Calculations on Sr2Ca2As2O (I4/mmm, #139) with r2SCAN+rVV10 yield an electron DOS mass mde of 0.34 m0, an effective conduction band density of states (300 K) of 5e+18 cm⁻³, a ΔE to next CB of 1.02 eV, a hole effective mass mp* of 0.53 m0, a density of states effective mass of holes of 2.3 m0 and a Nv at 300 K of 8.6e+19 cm⁻³.

Calculations on LaBeTiN3 (P21/m, #11) with r2SCAN meta-GGA yield an electron DOS mass mde of 1.9 m0, an effective conduction band density of states (300 K) of 6.5e+19 cm⁻³, a ΔE to next CB of 0.37 eV, a hole effective mass mp* of 0.85 m0, a density of states effective mass of holes of 1.5 m0 and a Nv at 300 K of 4.8e+19 cm⁻³.

Calculations on C14H19NO4S (P21, #4) with r2SCAN+rVV10 yield an electron DOS mass mde of 4.8 m0, an effective conduction band density of states (300 K) of 2.6e+20 cm⁻³, a ΔE to next CB of 0.00 eV, a hole effective mass mp* of 9.1 m0, a density of states effective mass of holes of 12 m0 and a Nv at 300 K of 9.9e+20 cm⁻³.

With r2SCAN+rVV10, we obtain for ordered Mg0.5Cd0.5Te (Pmc21, #26) an electron DOS mass mde of 0.16 m0, an effective conduction band density of states (300 K) of 1.6e+18 cm⁻³, a ΔE to next CB of 0.45 eV, a hole effective mass mp* of 1.2 m0, a density of states effective mass of holes of 1.7 m0 and a Nv at 300 K of 5.5e+19 cm⁻³.

Calculations on C9H7FN2O (P212121, #19) with r2SCAN+rVV10 yield an electron DOS mass mde of 9.8 m0, an effective conduction band density of states (300 K) of 7.7e+20 cm⁻³, a ΔE to next CB of 0.00 eV, a hole effective mass mp* of 3.8 m0, a density of states effective mass of holes of 7.4 m0 and a Nv at 300 K of 5e+20 cm⁻³.

Calculations on Ba2AgSb (Fm-3m, #225) with r2SCAN+rVV10 yield an electron DOS mass mde of 0.99 m0, an effective conduction band density of states (300 K) of 2.5e+19 cm⁻³, a ΔE to next CB of 0.47 eV, a hole effective mass mp* of 0.24 m0, a density of states effective mass of holes of 1.1 m0 and a Nv at 300 K of 3e+19 cm⁻³.

Calculations on Na2TlNpCl6 (R3, #146) with r2SCAN+rVV10 yield an electron DOS mass mde of 19 m0, an effective conduction band density of states (300 K) of 2.1e+21 cm⁻³, a gap to the next-higher conduction band in the same spin channel of 0.12 eV, an energy separation to the opposite-spin conduction band minimum of 0.73 eV, a density of states effective mass of holes of 23 m0 and a Nv at 300 K of 2.7e+21 cm⁻³.

Calculations on HfVO4 (I41md, #109) with r2SCAN+U yield an electron DOS mass mde of 8.6 m0, an effective conduction band density of states (300 K) of 6.4e+20 cm⁻³, a gap to the next-higher conduction band in the same spin channel of 0.00 eV, an energy separation to the opposite-spin conduction band minimum of 0.78 eV, a hole effective mass mp* of 2.0 m0 and a density of states effective mass of holes of 5.7 m0.

Calculations on Rb2PdO2 (Immm, #71) with r2SCAN meta-GGA yield an electron DOS mass mde of 4.3 m0, an effective conduction band density of states (300 K) of 2.2e+20 cm⁻³, a ΔE to next CB of 2.31 eV, a hole effective mass mp* of 2.0 m0, a density of states effective mass of holes of 5.2 m0 and a Nv at 300 K of 3e+20 cm⁻³.

Calculations on NaSrP3O9 (P-1, #2) with r2SCAN meta-GGA yield an electron DOS mass mde of 0.52 m0, an effective conduction band density of states (300 K) of 9.3e+18 cm⁻³, a ΔE to next CB of 1.87 eV, a hole effective mass mp* of 7.6 m0, a density of states effective mass of holes of 8.5 m0 and a Nv at 300 K of 6.2e+20 cm⁻³.

With r2SCAN+rVV10, we obtain for fülöppite (Pb3Sb8S15) an electron DOS mass mde of 1.4 m0, an effective conduction band density of states (300 K) of 4e+19 cm⁻³, a ΔE to next CB of 0.01 eV, a hole effective mass mp* of 1.4 m0, a density of states effective mass of holes of 1.4 m0 and a Nv at 300 K of 4.3e+19 cm⁻³.

With r2SCAN+U, we obtain for NiTe2O5 (Pnma) an electron DOS mass mde of 2.8 m0, an effective conduction band density of states (300 K) of 1.2e+20 cm⁻³, a gap to the next-higher conduction band in the same spin channel of 0.03 eV, a hole effective mass mp* of 3.2 m0, a density of states effective mass of holes of 4.5 m0 and a Nv at 300 K of 2.4e+20 cm⁻³.

With r2SCAN+rVV10, we obtain for ZnN4H8Te (P21, #4) an electron DOS mass mde of 0.73 m0, an effective conduction band density of states (300 K) of 1.6e+19 cm⁻³, a ΔE to next CB of 0.36 eV, a hole effective mass mp* of 5.2 m0, a density of states effective mass of holes of 6.9 m0 and a Nv at 300 K of 4.6e+20 cm⁻³.

Calculations on LiTl3Pu2S6 (C2/m, #12) with r2SCAN+rVV10 yield an electron DOS mass mde of 9.8 m0, an effective conduction band density of states (300 K) of 7.7e+20 cm⁻³, a gap to the next-higher conduction band in the same spin channel of 0.03 eV, a hole effective mass mp* of 1.7 m0, a density of states effective mass of holes of 2.5 m0 and a Nv at 300 K of 1e+20 cm⁻³.

With r2SCAN+rVV10, we obtain for BaSrAuAs (F-43m, #216) an electron DOS mass mde of 0.89 m0, an effective conduction band density of states (300 K) of 2.1e+19 cm⁻³, a ΔE to next CB of 1.11 eV, a hole effective mass mp* of 0.31 m0, a density of states effective mass of holes of 1.5 m0 and a Nv at 300 K of 4.5e+19 cm⁻³.

Calculations on BiFeIO6 (P-31c, #163) with r2SCAN meta-GGA yield an electron DOS mass mde of 5.0 m0, an effective conduction band density of states (300 K) of 2.8e+20 cm⁻³, a gap to the next-higher conduction band in the same spin channel of 0.26 eV, a hole effective mass mp* of 6.1 m0, a density of states effective mass of holes of 14 m0 and a Nv at 300 K of 1.3e+21 cm⁻³.

With r2SCAN+rVV10, we obtain for CsTlGa2Br8 (R-3, #148) an electron DOS mass mde of 0.54 m0, an effective conduction band density of states (300 K) of 1e+19 cm⁻³, a ΔE to next CB of 0.60 eV, a hole effective mass mp* of 2.4 m0, a density of states effective mass of holes of 6.8 m0 and a Nv at 300 K of 4.5e+20 cm⁻³.

With r2SCAN+rVV10, we obtain for C10H14N3O8P (P-1, #2) an electron DOS mass mde of 14 m0, an effective conduction band density of states (300 K) of 1.3e+21 cm⁻³, a ΔE to next CB of 0.22 eV, a hole effective mass mp* of 39 m0, a density of states effective mass of holes of 16 m0 and a Nv at 300 K of 1.6e+21 cm⁻³.

With r2SCAN+rVV10, we obtain for Rb2Mg3GeP4 (C222, #21) an electron DOS mass mde of 1.2 m0, an effective conduction band density of states (300 K) of 3.3e+19 cm⁻³, a ΔE to next CB of 1.60 eV, a hole effective mass mp* of 0.96 m0, a density of states effective mass of holes of 1.5 m0 and a Nv at 300 K of 4.8e+19 cm⁻³.

Calculations on glaserite-type K3YbV2O8 with r2SCAN meta-GGA yield an electron DOS mass mde of 11 m0, an effective conduction band density of states (300 K) of 8.9e+20 cm⁻³, a gap to the next-higher conduction band in the same spin channel of 2.45 eV, an energy separation to the opposite-spin conduction band minimum of 2.45 eV, a hole effective mass mp* of 18 m0 and a density of states effective mass of holes of 14 m0.

Calculations on La2Cu2O5 (P-1, #2) with r2SCAN meta-GGA yield an electron DOS mass mde of 8.3 m0, an effective conduction band density of states (300 K) of 6e+20 cm⁻³, a gap to the next-higher conduction band in the same spin channel of 0.00 eV, a hole effective mass mp* of 3.8 m0, a density of states effective mass of holes of 5.2 m0 and a Nv at 300 K of 3e+20 cm⁻³.

Calculations on NaCaSmBr6 (P-31c) with r2SCAN+rVV10 yield an electron DOS mass mde of 4.1 m0, an effective conduction band density of states (300 K) of 2.1e+20 cm⁻³, a ΔE to next CB of 0.00 eV, a hole effective mass mp* of 1.7 m0, a density of states effective mass of holes of 2.5 m0 and a Nv at 300 K of 9.7e+19 cm⁻³.

With r2SCAN meta-GGA, we obtain for SrZn3(CO3)4 (R32, #155) an electron DOS mass mde of 1.7 m0, an effective conduction band density of states (300 K) of 5.6e+19 cm⁻³, a ΔE to next CB of 0.68 eV, a hole effective mass mp* of 3.4 m0, a density of states effective mass of holes of 3.5 m0 and a Nv at 300 K of 1.7e+20 cm⁻³.

With r2SCAN+U, we obtain for MgMn4O8 (Imm2, #44) an electron DOS mass mde of 0.57 m0, an effective conduction band density of states (300 K) of 1.1e+19 cm⁻³, a gap to the next-higher conduction band in the same spin channel of 0.41 eV, an energy separation to the opposite-spin conduction band minimum of 0.18 eV, a hole effective mass mp* of 2.5 m0 and a density of states effective mass of holes of 3.8 m0.

With r2SCAN+rVV10, we obtain for ordered Na0.5Li0.5Br (I-42d, #122) an electron DOS mass mde of 0.40 m0, an effective conduction band density of states (300 K) of 6.4e+18 cm⁻³, a ΔE to next CB of 1.22 eV, a hole effective mass mp* of 3.1 m0, a density of states effective mass of holes of 3.9 m0 and a Nv at 300 K of 1.9e+20 cm⁻³.

Calculations on Cs2SbCl4F2 (P-1) with r2SCAN+rVV10 yield an electron DOS mass mde of 9.4 m0, an effective conduction band density of states (300 K) of 7.3e+20 cm⁻³, a gap to the next-higher conduction band in the same spin channel of 3.26 eV, a hole effective mass mp* of 5.9 m0, a density of states effective mass of holes of 9.8 m0 and a Nv at 300 K of 7.7e+20 cm⁻³.

Calculations on C12H14CoLiN10O2 (C2/c, #15) with r2SCAN+rVV10 yield an electron DOS mass mde of 14 m0, an effective conduction band density of states (300 K) of 1.3e+21 cm⁻³, a ΔE to next CB of 0.00 eV, a hole effective mass mp* of 9.4 m0, a density of states effective mass of holes of 6.1 m0 and a Nv at 300 K of 3.7e+20 cm⁻³.

Calculations on Zn2TeO5 (C2/c, #15) with r2SCAN meta-GGA yield an electron DOS mass mde of 0.28 m0, an effective conduction band density of states (300 K) of 3.7e+18 cm⁻³, a ΔE to next CB of 2.62 eV, a hole effective mass mp* of 3.4 m0, a density of states effective mass of holes of 8.2 m0 and a Nv at 300 K of 5.9e+20 cm⁻³.

With r2SCAN+rVV10, we obtain for KBa3US6 (R-3c, #167) an electron DOS mass mde of 9.0 m0, an effective conduction band density of states (300 K) of 6.8e+20 cm⁻³, a gap to the next-higher conduction band in the same spin channel of 0.00 eV, a density of states effective mass of holes of 25 m0, a Nv at 300 K of 3.1e+21 cm⁻³ and a VB1–VB2 splitting in the spin channel of the VBM of 0.48 eV.

With r2SCAN+U+rVV10, we obtain for KBiMnCl6 (P-31c, #163) an electron DOS mass mde of 1.2 m0, an effective conduction band density of states (300 K) of 3.1e+19 cm⁻³, a gap to the next-higher conduction band in the same spin channel of 0.00 eV, an energy separation to the opposite-spin conduction band minimum of 0.07 eV, a hole effective mass mp* of 22 m0 and a density of states effective mass of holes of 11 m0.

Calculations on Ba2TaAs3 (Cmce, #64) with r2SCAN+rVV10 yield an electron DOS mass mde of 0.57 m0, an effective conduction band density of states (300 K) of 1.1e+19 cm⁻³, a ΔE to next CB of 0.14 eV, a hole effective mass mp* of 0.30 m0, a density of states effective mass of holes of 0.81 m0 and a Nv at 300 K of 1.8e+19 cm⁻³.

With r2SCAN+rVV10, we obtain for C6H16GaNO (P21, #4) an electron DOS mass mde of 2.0 m0, an effective conduction band density of states (300 K) of 7.2e+19 cm⁻³, a ΔE to next CB of 0.74 eV, a hole effective mass mp* of 6.6 m0, a density of states effective mass of holes of 8.9 m0 and a Nv at 300 K of 6.7e+20 cm⁻³.